Ca2GeO4 (space group Ama2), on the lattice of Sr2GeO4 by HLE16 → mean electron effective mass 0.64 m_e
Zr2S3 (space group C2/m), -2.25% uniaxial strain along [100], other dimensions held by BLYP → density of states within about 0.2 eV of the Fermi level 0.479 states/eV per atom